Computed values

| formula | symmetry | case | functional | remark | result |
|---|---|---|---|---|---|
| H atom transfer from adsorbed CH3CCHCCH3 to the Al-terminated Ni2Al3(10-11) surface, leaving CH3CCHCCH2* | - | - | harmonic transition-state theory on RPBE//rev-vdW-DF2 | - | base-10 logarithm of the forward reaction rate constant in s⁻¹ at 200 °C 3.0; base-10 logarithm of the forward reaction rate constant in s⁻¹ at 300 °C 4.7; base-10 logarithm of the forward reaction rate constant in s⁻¹ at 400 °C 5.9; log10 of the reverse rate constant in s⁻¹ at 300 °C, per site at unit coverages 4.2 |
| amorphous indium gallium zinc oxide with an atomic ratio of In:Ga:Zn = 3:1:1 | - | In atom (bonded to 5 O and 1 H; to 5 O without the defect; 2.40 Å from the defect) at an O vacancy holding one H (charge -1; as H on metal; the missing O was bonded to 4 In; nearest metals In at 2.1 Å, In at 2.1 Å, In at 2.5 Å, In at 2.6 Å and In at 2.8 Å) | HSE06 on r2SCAN geometries | such values missed their lab check, which had only other elements; a learned potential made the glass; it may ionize in a larger cell; metals trap two of the electrons, and in HSE06 such forms are almost never as stable as charge +1 | ¹¹⁵In nuclear quadrupole coupling constant (C_Q) -262 MHz |
| pristine GaAs(110) | - | surface As atom (bonded to H and 3 Ga; 0.6 Å below the adsorbate-free surface's top heavy atom) beside the adsorbed product of the step N2H4 → NHNH2* + H* (N2H4 dissociates at a bond to H), at a coverage of 0.74/nm² | HSE06 ΔSCF on r2SCAN+rVV10 geometries | its lab check passed, but had no case like this; the product may have lower forms | XPS chemical shift of As 3d5/2 from the substrate component 0.48 eV |
| reactant complex of the gas-phase ligand exchange Ni(CH2CHCH2)Cp + In(CH3)3 → Ni(CH3)Cp + In(CH2CHCH2)(CH3)2 | - | spin multiplicity 1 | PW6B95-D3(BJ)//ωB97X-D3(BJ) | not checked against measurements | H_rel (298 K, separated reactants as zero) -33.8 kJ/mol |
| wurtzite Al0.75Sc0.25N with Si on 8.33% of the cation sites and C on 8.33% of the anion sites | - | stress-free, one quasi-random Al32Sc12Si4C4N44 cell, uniform polarization reversal through the layered hexagonal structure | r2SCAN+rVV10 | - | average relative displacement of anions and cations on polarization reversal 1.070 Å; path-averaged effective charge of an anion -3.09 e |
| H interstitial near the Al2SiO5/GaN(0001) interface | - | 2.8 Å into a-Al2SiO5, interface 2 = N-face (000-1) GaN in contact with Al2SiO5, 1 O bonding in the +1 charge state, 1 Al bonding in the -1 charge state, Fermi energy at the GaN VBM, H2 molecules as reference | DFT (r2SCAN) | one site in one model; its depth differs with its charge; not checked against measurements | E_form(q = -1) 2.52 eV |
| HfSiO4 | No. 141 | titanium on the hafnium site paired with yttrium on the hafnium site, charge 0, spin 1/2, about C1 symmetry, nucleus: Ti with 8 O at 1.96 to 2.57 Å, part of the defect, 2.18 Å from the atom with the most spin | r2SCAN on HSE06 geometries | not checked against measurements | ⁴⁷Ti QCC 31.1 MHz |
| the aqueous cleavage of the B-O bond of B(OH)2-OSi(OH)3 (a cluster model of borosilicate glass) by HF with H3O⁺ | - | 3 further explicit waters, etchant at 1 mol/L, its parts already together, a second alternative to the lowest path found, associative path | ωB97M-V/SMD//B3LYP-D4 | this method missed its lab check | Gibbs energy of activation at 25 °C taken as the largest increase from the reactants or any preceding minimum 46.7 kJ/mol |
| surface reaction N<sub>2</sub>H<sub>4</sub>(ads) → 2 NH<sub>2</sub>(ads) on Ru(10-15) with 1.8 preadsorbed Cp ligands per nm² | - | simulation cell of 1.69 nm² in the surface plane | optB88-vdW//rev-vdW-DF2 | not checked against measurements | reaction energy E_rxn, non-interacting separate adsorbates -2.44 eV |
| GdScO3 (perovskite) | - | pseudomorphic (111) layer, equibiaxial strain 0%, crystal symmetry P21/c | HSE06 on r2SCAN+rVV10 geometries | not checked against measurements; functionals give different space groups; 4f levels left out | calculated band gap 6.13 eV |
| cuprite Cu2O | - | chlorine on the oxygen site paired with chlorine on the oxygen site, charge -2, atom: Cl with 6 Cu at 2.35 to 2.88 Å and 1 O at 2.86 Å, part of the defect | HSE06 ΔSCF on r2SCAN geometries | such values missed their lab check, which had only other elements | Cl 2p core-level shift with respect to Cl_O in the +1 charge state -4.79 eV |
| beta-Si3N4 (0001) (clean surface) | - | surface N atom (bonded to Si, and to C of the adsorbate; 1.3 Å above the adsorbate-free surface's top heavy atom) beside reacted CF4 (split into CF2 (on N) and 2 × F (on Si)), at a coverage of 0.67/nm² | r2SCAN ΔSCF on r2SCAN+rVV10 geometries | its lab check passed, but had no case like this; the surface is metastable, as it has a lower form; other products may be lower | N 1s binding energy (referenced to the vacuum level of the adsorbate-free surface, calibrated to one measured line) 404.16 eV; XPS chemical shift of N 1s from the substrate component 1.53 eV; initial-state contribution to the N 1s core-level shift relative to the substrate peak 0.56 eV; final-state (screening) contribution to the N 1s binding energy shift from the substrate line 0.97 eV |
| the reaction CH3CH(CH3)O* → CH3C(CH3)O* + H* on Pt(111) | - | - | optB88-vdW//rev-vdW-DF2 | not checked against measurements | reaction energy E_rxn, non-interacting separate adsorbates -0.44 eV |
| F interstitial defect in a low-density amorphous InGaZnO4 network (5.53 g cm⁻³) | - | - | HSE06 (relaxed in HSE06) | a learned potential made the glass; not checked against measurements; a lower hop is often missed; one hop doesn't show how mobile it is | spread (standard deviation) across sites of the lowest one-hop diffusion barrier of F, charge -1 0.46 eV |
| zinc blende AlAs | - | missing arsenic atom paired with a hydrogen interstitial defect, charge -1, Cs symmetry, local vibrational mode: the 3rd highest of 5, a bend or wag of H across its bonds to Al and Al | DFT (r2SCAN) | - | harm. freq. 515 cm^-1; vibrational wavenumber in the harmonic approximation using a cell with 64 sites and a single k point 505 cm^-1 |
| monoclinic HfO2 | - | sulfur on the oxygen site paired with a missing oxygen atom, most stable geometry for each charge state | DFT (r2SCAN) | not checked against measurements | minimum eigenvalue of the elastic dipole tensor P(q = +2), electron chemical potential at the VBM (positive for a defect that expands the host) 6.2 eV; middle eigenvalue of the elastic dipole tensor, charge state +2, EF at the valence band maximum (positive for lattice expansion) 12.5 eV; elastic dipole tensor, max. principal value (q = +2, EF at VBM, > 0 for expansion) 16.5 eV |
| interstitial H near the interface of amorphous Al2O3 on bixbyite In2O3(001) | - | 2.1 Å into the bixbyite In2O3 from interface 1, bonded to 1 O at charge +1, bonded to 1 In at charge -1 | hybrid DFT (HSE06) | one site in one model; a metastable level; not converged with the cell's size; this method missed its lab check | 0/-1 ionization level above the VBM of bixbyite In2O3 2.18 eV; transition level below conduction band of bixbyite In2O3 (0/-1) 0.42 eV; ε(0/-1) − E_VBM, a-Al2O3 2.33 eV; conduction band minimum of amorphous Al2O3 minus the (0/-1) charge transition level 3.10 eV |
| hydrogenated amorphous silicon carbide (SiC:H) with 42% H (modelled as Si40C44H60) | - | reaction Si-CH3 + CH3OH → Si-OCH3 + CH4 of one molecule with one Si-CH3 bond, at one 1.85 Å bond picked for a low transition state, with the attacked Si bonded to 4 C, and the leaving C to 3 H and 1 Si at angles of 105°, 111° and 116° to the bond | r2SCAN on r2SCAN+rVV10 geometries | not checked against measurements; the glass is a bond-switching model | energy of the pre-reaction complex relative to the gas-phase molecule and the bare glass 0.54 eV |
| bare Pd(111) substrate | - | ordered monolayer of the thiol C8H18S (R-SH → RS* + ½ H2, R = octyl), molecular coverage 4.36 nm⁻², 2 per periodic cell | r2SCAN+rVV10 on rev-vdW-DF2 geometries | this kind of calculation missed its lab check; r2SCAN+rVV10's magnetism here may be an artefact; such changes were mostly too negative | coating-induced work function change -1.58 eV |
| hydroxylated rutile-SnO2(110) carrying 4.7 terminal OH nm⁻² and 4.7 bridging OH nm⁻² | - | reaction OH* + EtOH → OEt* + H2O (surface group's replacement), surface cell area 1.29 nm² | rev-vdW-DF2//r2SCAN+rVV10 | not checked against measurements; sensitive to the slab's thickness | adsorption energy of the reactant before it reacts (negative values mean binding) -0.70 eV; ΔE_rxn from the separated reactants to the separated products 0.07 eV; E(separated products, best site found) − E(separated reactants) -0.05 eV; reaction energy from separated reactants to adsorbed products, before desorption -0.45 eV; energy needed to release the adsorbed product into the gas phase 0.52 eV |
| Na and B co-doped wurtzite ZnO (8.33% and 8.33% of cation sites, respectively) | - | 0 GPa, Zn40Na4B4O48 quasirandom supercell, single configuration | DFT-PBEsol | not checked against measurements | electromechanical coupling factor kt² 9.2 % |
| OH/H-terminated Ge(100)-(2×1) (one of each per dimer, all OH on the same side of the dimer row) | - | Cl atom (in Cl3Si; bonded to Si; one of 3 alike) of reacted SiHCl3 (split into Cl3HOSi (with OH from the slab, with no bond to the surface) and H (on Ge)), at a coverage of 0.78/nm² | HSE06 ΔSCF on r2SCAN+rVV10 geometries | not checked against measurements; other products may be lower | Cl 2p3/2 BE shift (reference: Cl attached to Si in SiHCl3 vapor) -1.52 eV |
| p(2×1)-O/Mo(110) (0.5 ML, threefold hollow) | - | N atom (in C9H24N3Zr; bonded to 2 C and Zr; one of 2 alike) of reacted Zr(NEtMe)4 (split into C9H24N3Zr (on Mo and O) and C3H8N (on Mo)), at a coverage of 0.55/nm² | r2SCAN ΔSCF on r2SCAN+rVV10 geometries | not checked against measurements; other products may be lower | core-level N 1s binding-energy shift (relative to N bonded to 2 C and Zr in gaseous Zr(NEtMe)4, after adding the adsorbate-free surface's work function) -0.02 eV; initial-state part of the N 1s shift (relative to N bonded to 2 C and Zr in gaseous Zr(NEtMe)4, after adding the adsorbate-free surface's work function) 1.79 eV; final-state (screening) part of the N 1s shift (relative to N bonded to 2 C and Zr in gaseous Zr(NEtMe)4, after adding the adsorbate-free surface's work function) -1.81 eV |
| C | No. 227 | beryllium on a lattice site paired with silicon on a lattice site, charge -1, spin 1/2, about C3v symmetry, nucleus: C with 4 C at 1.53 to 1.55 Å, 4.95 Å from the atom with the most spin, mean of 3 alike | DD-PBE0 on HSE06 geometries | - | A_iso(¹³C) 18.5 MHz; dipolar ¹³C hyperfine coupling constant T (A∥ = a_iso + 2T) 1.94 MHz; atomic spin population (Voronoi partitioning) 0.016 electrons |